Computed values

formula; space group; case; method; remark; result
Al2O3 glass; -; one Ne atom, at one cell's lowest site, centred 2.51 Å from the nearest atom of the undisturbed glass, closest contact Ne to O 2.57 Å; r2SCAN+rVV10; "not checked against measurements; a learned potential made the glass"; "solution energy (from the free gas, negative if bound) 0.21 eV; zero-point correction to the solution energy 0.03 eV"
IrO2; P42/mnm; Al on Ir's site, rich limits set by the pure elements or spontaneous vacancies, ignoring other compounds; r2SCAN; not checked against measurements; "solution energy (Ir-rich, Al from bulk Al) -5.64 eV; solution energy (O-rich, Al from bulk Al) -8.50 eV"
added Cu atom in a-ZrO2; -; charge +1, Fermi level at mid-gap, mean over cells' lowest sites; r2SCAN+rVV10 on r2SCAN geometries; "not checked against measurements; a learned potential made the glass"; "solution energy (against bulk Cu) 0.19 eV; solution energy (against a free Cu atom) -3.95 eV"
TiAlN2; I41/amd; interstitial Li, an ordered alloy; PBEsol on r2SCAN geometries; not checked against measurements; solution energy (against bulk Li) 4.30 eV
GeS2 glass; -; one He atom, at one cell's lowest site, centred 3.74 Å from the nearest atom of the undisturbed glass, closest contact He to S 3.74 Å; PBE0-D3(BJ) on r2SCAN+rVV10 geometries; "not checked against measurements; a learned potential made the glass"; solution energy (from the free gas, negative if bound) -0.04 eV
moly disilicide; I4/mmm; Pt substitutional on Mo (PtMo); r2SCAN; "not checked against measurements; may not be converged with the cell's size"; solution energy (against bulk Pt and bulk Mo) 2.19 eV
tantalum(IV) carbide; Fm-3m; F interstitial (F_i), most stable site, F takes a site of C and pushes that atom out, F next to 6 Ta and 4 C, host C displaced off the lattice sites, F taken from F2 gas; PBEsol on rescaled r2SCAN geometries; not checked against measurements; "solution energy (without zero-point energy) 2.88 eV; solution energy (with zero-point energy from r2SCAN) 2.90 eV"
an extra Zn atom in amorphous ZrO2; -; charge 0, mean over cells' lowest sites; PBEsol on r2SCAN geometries; "not checked against measurements; a learned potential made the glass; charge or spin leaves the guest in some cells"; "solution energy (against bulk Zn) 1.37 eV; solution energy (against a free Zn atom) -0.21 eV"
added Rb atom in a-Si3N4; -; charge +1, Fermi level at mid-gap, mean over cells' lowest sites; DD-PBE0 on r2SCAN geometries; "not checked against measurements; a learned potential made the glass; the guest binds to a flaw of the glass in some cells; the glass settled further in some cells"; solution energy (against a free Rb atom) -0.76 eV
Al3Sc; Pm-3m; Pd on Al's site, rich limits set by the pure elements or spontaneous vacancies, ignoring other compounds; r2SCAN; not checked against measurements; "solution energy (Al-rich, Pd from bulk Pd) -1.24 eV; solution energy (Sc-rich, Pd from bulk Pd) -1.90 eV"
extra Mg atom in amorphous fluorosilicate glass (SiOF) with 7% F; -; charge +1, Fermi level at mid-gap, mean over cells' lowest sites; r2SCAN+rVV10 on r2SCAN geometries; "not checked against measurements; the glass is a bond-switching model"; "solution energy (against bulk Mg) 0.38 eV; solution energy (against a free Mg atom) -1.43 eV"
an extra Al atom in densified amorphous SiO2; -; charge 0, mean over cells' lowest sites; r2SCAN+rVV10 on r2SCAN geometries; "not checked against measurements; the glass is a bond-switching model"; "solution energy (against bulk Al) 1.60 eV; solution energy (against a free Al atom) -2.13 eV"
Ta2O5 glass; -; one N2 molecule, at one cell's lowest site, centred 3.24 Å from the nearest atom of the undisturbed glass, closest contact N to O 2.96 Å; rev-vdW-DF2 on r2SCAN+rVV10 geometries; "not checked against measurements; a learned potential made the glass"; solution energy (from the free gas, negative if bound) -0.30 eV
titanium disilicide; Fddd; nitrogen trapped by the titanium vacancy, N next to 2 Si, including the vacancy's formation, N taken from N2 gas, removed Ti referred to the pure element; r2SCAN; not checked against measurements; "solution energy (without zero-point energy) 4.06 eV; solution energy (with zero-point energy) 4.07 eV"
RuTi; Pm-3m; W on Ti's site, rich limits set by the pure elements or spontaneous vacancies, ignoring other compounds; RPBE on r2SCAN geometries; not checked against measurements; "solution energy (Ru-rich, W from bulk W) 0.23 eV; solution energy (Ti-rich, W from bulk W) 1.71 eV"
ditantalum carbide; P-3m1; W interstitial (W_i); PBEsol on r2SCAN geometries; not checked against measurements; solution energy (against bulk W) 7.92 eV